{"formula": "Ga₃CrTi₄", "sg": "I4/mmm, No. 139", "case": "tantalum-on-titanium substitution, 1 in 16", "xc": "r2SCAN meta-GGA", "near-Fermi-level density of states (DOS, window half-width ≈ 0.4 eV) [states/eV per atom]": 0.639}
{"formula": "Cu₃Rh₃S₈", "sg": "R3̄m, No. 166", "case": "phosphorus-on-sulfur substitution (next to 1 Cu and 3 Rh), 12.5% P", "xc": "PBEsol+SOC", "near-Fermi-level density of states (DOS, window half-width ≈ 0.4 eV) [states/eV per atom]": 0.676}
{"formula": "Nb3B2", "sg": "P4/mbm", "xc": "HSEsol", "near-Fermi-level density of states (DOS, window half-width ≈ 0.4 eV) [states/eV per atom]": 0.236}
{"formula": "RuNiCaGe₂", "sg": "I4̄m2, No. 119", "xc": "WC", "near-Fermi-level density of states (DOS, window half-width ≈ 0.4 eV) [states/eV per atom]": 0.449}
{"formula": "La5As4Bi", "sg": "R-3m", "case": "neutral La vacancy (site 1 of 3), 40-atom cell", "xc": "vdW-DF2", "near-Fermi-level density of states (DOS, window half-width ≈ 0.4 eV) [states/eV per atom]": 0.460}
{"formula": "BiPdBaSb", "sg": "P2₁/m, No. 11", "case": "neutral palladium vacancy defect, 32-atom cell", "xc": "r2SCAN meta-GGA", "near-Fermi-level density of states (DOS, window half-width ≈ 0.4 eV) [states/eV per atom]": 0.398}
{"formula": "Al₃Ga₂PtSc₃", "sg": "P6̄2m, No. 189", "case": "manganese-on-scandium substitution, 1 in 9", "xc": "r2SCAN+rVV10", "near-Fermi-level density of states (DOS, window half-width ≈ 0.4 eV) [states/eV per atom]": 0.261, "spin polarization ratio near the Fermi energy [%]": 8.70, "total magnetic moment per cell [μB]": 4.498, "maximum atom-resolved spin moment [μB]": 4.235}
{"formula": "Ti₂Hf₅C₇", "sg": "P1̄, No. 2", "xc": "r2SCAN+SOC", "near-Fermi-level density of states (DOS, window half-width ≈ 0.4 eV) [states/eV per atom]": 0.130}
{"formula": "Sc₄C₂SSe", "sg": "P6̄m2, No. 187", "case": "phosphorus-on-carbon substitution, 1 in 8", "xc": "GGA-PBEsol", "near-Fermi-level density of states (DOS, window half-width ≈ 0.4 eV) [states/eV per atom]": 0.172}
{"formula": "Al₅Ni₄Co₃Ti₂", "sg": "P4mm, No. 99", "case": "lithium-on-nickel substitution (site 3 of 4), 12.5% Li", "xc": "HSE06 hybrid DFT", "near-Fermi-level density of states (DOS, window half-width ≈ 0.4 eV) [states/eV per atom]": 0.352}
{"formula": "Hf3C2N", "sg": "P-3m1", "case": "neutral N-on-C antisite, 54-atom cell", "xc": "r2SCAN meta-GGA", "near-Fermi-level density of states (DOS, window half-width ≈ 0.4 eV) [states/eV per atom]": 0.158}
{"formula": "ZnIrSrO₅", "sg": "C2/c, No. 15", "case": "gallium-on-zinc substitution, 1 in 4", "xc": "BEEF-vdW", "near-Fermi-level density of states (DOS, window half-width ≈ 0.4 eV) [states/eV per atom]": 0.564, "spin polarization ratio near the Fermi energy [%]": -10.27, "total magnetic moment per cell [μB]": 5.193, "maximum atom-resolved spin moment [μB]": 1.060}